crystal & space group & system & theory & volume [Å³ per atom] \\
\hline
ordered W$_{0.75}$Mo$_{0.25}$Se$_2$ & #44 & under biaxial strain of -1% in the (010) plane & PET-MAD-S 1.6+D3(BJ) (machine-learned potential) & 20 \\